{"compound": "polar orthorhombic (Pca21) ZrO2 with Y on 6.25% of the cation sites and compensating vacancies on 1.56% of the O sites", "system": "(111) film at 0% biaxial strain, one quasi-random Zr30Y2O63 cell, single domain, axis 1 the long one and 3 along the polarization as counted from fluorite", "method": "PBEsol", "remark": "not checked against measurements", "elastic stiffness constant C44 [GPa]": 76, "elastic stiffness constant C55 [GPa]": 72, "elastic stiffness constant C66 [GPa]": 106}
{"compound": "polar orthorhombic (Pca2_1) HfO₂, Al on 6.25% of cation sites, Si on 3.12% of cation sites, compensating O vacancies on 1.56% of O sites", "system": "mechanically free, single Hf₂₉Al₂SiO₆₃ SQS, monodomain, long axis as 1, polarization as 3, sign of P taken from the fluorite reference", "method": "HSE06", "remark": "not checked against measurements; the polar phase is strongly distorted", "elastic stiffness constant C44 [GPa]": 78, "elastic stiffness constant C55 [GPa]": 14, "elastic stiffness constant C66 [GPa]": 86}
{"compound": "polar orthorhombic (Pca21) HfO₂ with Sr on 9.38% of the cation sites and compensating vacancies on 4.69% of the O sites", "system": "mechanically free, single Hf₂₉Sr₃O₆₁ SQS, monodomain, long axis as 1, polarization as 3, sign of P taken from the fluorite reference", "method": "HSE06", "remark": "not checked against measurements; the polar phase is strongly distorted", "elastic stiffness constant C44 [GPa]": 50, "elastic stiffness constant C55 [GPa]": 27, "elastic stiffness constant C66 [GPa]": 76}
{"compound": "polar o-HfO₂ with 12.5% of the cations replaced by Sn", "system": "mechanically free, single Hf₂₈Sn₄O₆₄ SQS, monodomain, long axis as 1, polarization as 3, sign of P taken from the fluorite reference", "method": "HSE06", "remark": "not checked against measurements", "elastic stiffness constant C44 [GPa]": 95, "elastic stiffness constant C55 [GPa]": 67, "elastic stiffness constant C66 [GPa]": 123}
{"compound": "polar orthorhombic (Pca21) Hf0.5Zr0.5O2 with Sc on 6.25% of the cation sites and compensating vacancies on 1.56% of the O sites", "system": "(001) film at +1% biaxial strain, one quasi-random Hf15Zr15Sc2O63 cell, single domain, axis 1 the long one and 3 along the polarization as counted from fluorite", "method": "PBEsol", "remark": "not checked against measurements", "elastic stiffness constant C44 [GPa]": 78, "elastic stiffness constant C55 [GPa]": 74, "elastic stiffness constant C66 [GPa]": 106}
{"compound": "polar orthorhombic (Pca2_1) ZrO₂, Al on 6.25% of cation sites, Ge on 3.12% of cation sites, compensating O vacancies on 1.56% of O sites", "system": "mechanically free, single Zr₂₉Al₂GeO₆₃ SQS, monodomain, long axis as 1, polarization as 3, sign of P taken from the fluorite reference", "method": "r2SCAN+rVV10", "remark": "not checked against measurements; the polar phase is strongly distorted", "elastic stiffness constant C44 [GPa]": 69, "elastic stiffness constant C55 [GPa]": 41, "elastic stiffness constant C66 [GPa]": 79}
{"compound": "polar o-HfO₂ with 3.12% of the cations replaced by Te", "system": "mechanically free, single Hf₃₁TeO₆₄ SQS, monodomain, long axis as 1, polarization as 3, sign of P taken from the fluorite reference", "method": "r2SCAN", "remark": "not checked against measurements", "elastic stiffness constant C44 [GPa]": 96, "elastic stiffness constant C55 [GPa]": 93, "elastic stiffness constant C66 [GPa]": 132}
{"compound": "polar orthorhombic (Pca21) Hf₀.₂₅Zr₀.₇₅O₂ with Ca on 3.12% of the cation sites and compensating vacancies on 1.56% of the O sites", "system": "mechanically free, single Zr₂₄Hf₇CaO₆₃ SQS, monodomain, long axis as 1, polarization as 3, sign of P taken from the fluorite reference", "method": "LDA", "remark": "not checked against measurements", "elastic stiffness constant C44 [GPa]": 84, "elastic stiffness constant C55 [GPa]": 86, "elastic stiffness constant C66 [GPa]": 120}
{"compound": "polar orthorhombic (Pca21) ZrO₂ with Y on 3.12% of the cation sites and F on 1.56% of the anion sites", "system": "mechanically free, single Zr₃₁YO₆₃F SQS, monodomain, long axis as 1, polarization as 3, sign of P taken from the fluorite reference", "method": "r2SCAN", "remark": "not checked against measurements", "elastic stiffness constant C44 [GPa]": 85, "elastic stiffness constant C55 [GPa]": 82, "elastic stiffness constant C66 [GPa]": 118}
{"compound": "polar orthorhombic (Pca21) ZrO2 with Ga on 12.5% of the cation sites and compensating vacancies on 3.12% of the O sites", "system": "(111) film at +2% biaxial strain, one quasi-random Zr28Ga4O62 cell, single domain, axis 1 the long one and 3 along the polarization as counted from fluorite", "method": "r2SCAN+rVV10", "remark": "not checked against measurements; the polar phase is strongly distorted", "elastic stiffness constant C44 [GPa]": 58, "elastic stiffness constant C55 [GPa]": 37, "elastic stiffness constant C66 [GPa]": 54}
{"compound": "polar orthorhombic (Pca21) HfO2", "system": "(111) film at +3% biaxial strain, single domain, axis 1 the long one and 3 along the polarization as counted from fluorite", "method": "PBEsol", "remark": "not checked against measurements", "elastic stiffness constant C44 [GPa]": 79, "elastic stiffness constant C55 [GPa]": 50, "elastic stiffness constant C66 [GPa]": 100}
{"compound": "polar orthorhombic (Pca21) HfO2 with Lu on 18.8% of the cation sites and compensating vacancies on 4.69% of the O sites", "system": "stress-free, one quasi-random Hf26Lu6O61 cell, single domain, axis 1 the long one and 3 along the polarization as counted from fluorite", "method": "r2SCAN+rVV10", "remark": "not checked against measurements; the polar phase is strongly distorted; a more distorted form of the stress-free polar phase is lower", "elastic stiffness constant C44 [GPa]": 60, "elastic stiffness constant C55 [GPa]": 58, "elastic stiffness constant C66 [GPa]": 87}
{"compound": "polar o-HfO₂ with 25% of the cations replaced by Ce", "system": "mechanically free, single Hf₂₄Ce₈O₆₄ SQS, monodomain, long axis as 1, polarization as 3, sign of P taken from the fluorite reference", "method": "HSE06", "remark": "not checked against measurements", "elastic stiffness constant C44 [GPa]": 82, "elastic stiffness constant C55 [GPa]": 67, "elastic stiffness constant C66 [GPa]": 101}
{"compound": "cation-codoped polar orthorhombic ZrO₂ containing Lu (3.12% of cation sites) and Nb (3.12% of cation sites)", "system": "mechanically free, single Zr₃₀LuNbO₆₄ SQS, monodomain, long axis as 1, polarization as 3, sign of P taken from the fluorite reference", "method": "LDA", "remark": "not checked against measurements", "elastic stiffness constant C44 [GPa]": 86, "elastic stiffness constant C55 [GPa]": 93, "elastic stiffness constant C66 [GPa]": 130}
{"compound": "polar orthorhombic (Pca21) ZrO₂ with Ba on 3.12% of the cation sites and compensating vacancies on 1.56% of the O sites", "system": "(111) film, +2% biaxial strain, Zr₃₁BaO₆₃ SQS cell, single domain, axis 1 = long axis, axis 3 ∥ P (fluorite reference)", "method": "PBEsol", "remark": "not checked against measurements", "elastic stiffness constant C44 [GPa]": 72, "elastic stiffness constant C55 [GPa]": 59, "elastic stiffness constant C66 [GPa]": 90}
{"compound": "ferroelectric Pca21-phase ZrO₂ with uncompensated V_O (1.56% of O sites)", "system": "Zr₃₂O₆₃ supercell, 0% biaxial strain in the (111) film plane, monodomain, long axis in direction 1 and fluorite-referenced polarization in direction 3", "method": "LDA", "remark": "not checked against measurements", "elastic stiffness constant C44 [GPa]": 86, "elastic stiffness constant C55 [GPa]": 94, "elastic stiffness constant C66 [GPa]": 131}
{"compound": "cation-codoped polar orthorhombic ZrO₂ containing La (6.25% of cation sites) and W (3.12% of cation sites)", "system": "mechanically free, single Zr₂₉La₂WO₆₄ SQS, monodomain, long axis as 1, polarization as 3, sign of P taken from the fluorite reference", "method": "HSE06", "remark": "not checked against measurements", "elastic stiffness constant C44 [GPa]": 80, "elastic stiffness constant C55 [GPa]": 61, "elastic stiffness constant C66 [GPa]": 95}
{"compound": "cation-codoped polar orthorhombic Hf₀.₅Zr₀.₅O₂ containing In (12.5% of cation sites) and Ta (12.5% of cation sites)", "system": "mechanically free, single Hf₁₂Zr₁₂In₄Ta₄O₆₄ SQS, monodomain, long axis as 1, polarization as 3, sign of P taken from the fluorite reference", "method": "r2SCAN", "remark": "not checked against measurements", "elastic stiffness constant C44 [GPa]": 87, "elastic stiffness constant C55 [GPa]": 77, "elastic stiffness constant C66 [GPa]": 118}
{"compound": "polar orthorhombic (Pca21) ZrO₂ with Gd on 12.5% of the cation sites and compensating vacancies on 3.12% of the O sites", "system": "mechanically free, single Zr₂₈Gd₄O₆₂ SQS, monodomain, long axis as 1, polarization as 3, sign of P taken from the fluorite reference", "method": "r2SCAN", "remark": "not checked against measurements; a more distorted form of the stress-free polar phase is lower", "elastic stiffness constant C44 [GPa]": 69, "elastic stiffness constant C55 [GPa]": 63, "elastic stiffness constant C66 [GPa]": 94}
{"compound": "polar orthorhombic (Pca21) ZrO₂ with Ca on 3.12% of the cation sites and compensating vacancies on 1.56% of the O sites", "system": "(111) film, 0% biaxial strain, Zr₃₁CaO₆₃ SQS cell, single domain, axis 1 = long axis, axis 3 ∥ P (fluorite reference)", "method": "PBEsol", "remark": "not checked against measurements", "elastic stiffness constant C44 [GPa]": 77, "elastic stiffness constant C55 [GPa]": 76, "elastic stiffness constant C66 [GPa]": 108}
{"compound": "polar orthorhombic (Pca21) HfO2 with Ce on 12.5% of the cation sites", "system": "(001) film at 0% biaxial strain, one quasi-random Hf28Ce4O64 cell, single domain, axis 1 the long one and 3 along the polarization as counted from fluorite", "method": "r2SCAN", "remark": "not checked against measurements", "elastic stiffness constant C44 [GPa]": 89, "elastic stiffness constant C55 [GPa]": 80, "elastic stiffness constant C66 [GPa]": 118}
{"compound": "polar orthorhombic (Pca2_1) Hf₀.₅Zr₀.₅O₂, Al on 6.25% of cation sites, Ge on 3.12% of cation sites, compensating O vacancies on 1.56% of O sites", "system": "mechanically free, single Zr₁₅Hf₁₄Al₂GeO₆₃ SQS, monodomain, long axis as 1, polarization as 3, sign of P taken from the fluorite reference", "method": "LDA", "remark": "not checked against measurements", "elastic stiffness constant C44 [GPa]": 73, "elastic stiffness constant C55 [GPa]": 60, "elastic stiffness constant C66 [GPa]": 103}
{"compound": "polar orthorhombic (Pca21) Hf0.5Zr0.5O2 with Nb on 6.25% of the cation sites and N on 3.12% of the anion sites", "system": "stress-free, one quasi-random Hf15Zr15Nb2O62N2 cell, single domain, axis 1 the long one and 3 along the polarization as counted from fluorite", "method": "HSE06", "remark": "not checked against measurements", "elastic stiffness constant C44 [GPa]": 93, "elastic stiffness constant C55 [GPa]": 84, "elastic stiffness constant C66 [GPa]": 124}
{"compound": "Pca2_1 ZrO₂:La with 6.25% La on the cation sublattice and 1.56% compensating plus 3.12% uncompensated V_O on the O sublattice", "system": "mechanically free, single Zr₃₀La₂O₆₁ SQS, monodomain, long axis as 1, polarization as 3, sign of P taken from the fluorite reference", "method": "r2SCAN+rVV10", "remark": "not checked against measurements; the gap is narrow, which makes responses unsure", "elastic stiffness constant C44 [GPa]": 82, "elastic stiffness constant C55 [GPa]": 76, "elastic stiffness constant C66 [GPa]": 106}
{"compound": "polar orthorhombic (Pca21) HfO₂ with Ba on 3.12% of the cation sites and compensating vacancies on 1.56% of the O sites", "system": "mechanically free, single Hf₃₁BaO₆₃ SQS, monodomain, long axis as 1, polarization as 3, sign of P taken from the fluorite reference", "method": "r2SCAN", "remark": "not checked against measurements", "elastic stiffness constant C44 [GPa]": 93, "elastic stiffness constant C55 [GPa]": 85, "elastic stiffness constant C66 [GPa]": 122}
{"compound": "polar orthorhombic (Pca21) Hf0.5Zr0.5O2", "system": "(111) film at -3% biaxial strain, one quasi-random Hf16Zr16O64 cell, single domain, axis 1 the long one and 3 along the polarization as counted from fluorite", "method": "PBEsol", "remark": "not checked against measurements", "elastic stiffness constant C44 [GPa]": 89, "elastic stiffness constant C55 [GPa]": 100, "elastic stiffness constant C66 [GPa]": 139}
{"compound": "cation-codoped polar orthorhombic HfO₂ containing La (12.5% of cation sites) and W (6.25% of cation sites)", "system": "mechanically free, single Hf₂₆La₄W₂O₆₄ SQS, monodomain, long axis as 1, polarization as 3, sign of P taken from the fluorite reference", "method": "LDA", "remark": "not checked against measurements", "elastic stiffness constant C44 [GPa]": 78, "elastic stiffness constant C55 [GPa]": 71, "elastic stiffness constant C66 [GPa]": 104}
{"compound": "polar o-Hf₀.₅Zr₀.₅O₂ with 25% of the cations replaced by Ce", "system": "mechanically free, single Hf₁₂Zr₁₂Ce₈O₆₄ SQS, monodomain, long axis as 1, polarization as 3, sign of P taken from the fluorite reference", "method": "r2SCAN+rVV10", "remark": "not checked against measurements", "elastic stiffness constant C44 [GPa]": 77, "elastic stiffness constant C55 [GPa]": 70, "elastic stiffness constant C66 [GPa]": 99}
{"compound": "polar orthorhombic (Pca2_1) ZrO₂, Gd on 12.5% of cation sites, Si on 6.25% of cation sites, compensating O vacancies on 3.12% of O sites", "system": "mechanically free, single Zr₂₆Gd₄Si₂O₆₂ SQS, monodomain, long axis as 1, polarization as 3, sign of P taken from the fluorite reference", "method": "r2SCAN+rVV10", "remark": "not checked against measurements; the polar phase is strongly distorted", "elastic stiffness constant C44 [GPa]": 58, "elastic stiffness constant C55 [GPa]": 58, "elastic stiffness constant C66 [GPa]": 84}
{"compound": "polar orthorhombic (Pca21) HfO2 with La on 12.5% of the cation sites and compensating vacancies on 3.12% of the O sites", "system": "(001) film at -2% biaxial strain, one quasi-random Hf28La4O62 cell, single domain, axis 1 the long one and 3 along the polarization as counted from fluorite", "method": "PBEsol", "remark": "not checked against measurements; the polar phase is strongly distorted", "elastic stiffness constant C44 [GPa]": 68, "elastic stiffness constant C55 [GPa]": 64, "elastic stiffness constant C66 [GPa]": 92}
{"compound": "polar orthorhombic (Pca21) HfO2 with Sr on 6.25% of the cation sites and compensating vacancies on 3.12% of the O sites", "system": "(001) film at -2% biaxial strain, one quasi-random Hf30Sr2O62 cell, single domain, axis 1 the long one and 3 along the polarization as counted from fluorite", "method": "r2SCAN+rVV10", "remark": "not checked against measurements", "elastic stiffness constant C44 [GPa]": 96, "elastic stiffness constant C55 [GPa]": 93, "elastic stiffness constant C66 [GPa]": 127}
{"compound": "cation-codoped polar orthorhombic Hf₀.₅Zr₀.₅O₂ containing In (3.12% of cation sites) and Ta (3.12% of cation sites)", "system": "mechanically free, single Hf₁₅Zr₁₅InTaO₆₄ SQS, monodomain, long axis as 1, polarization as 3, sign of P taken from the fluorite reference", "method": "r2SCAN+rVV10", "remark": "not checked against measurements", "elastic stiffness constant C44 [GPa]": 92, "elastic stiffness constant C55 [GPa]": 92, "elastic stiffness constant C66 [GPa]": 132}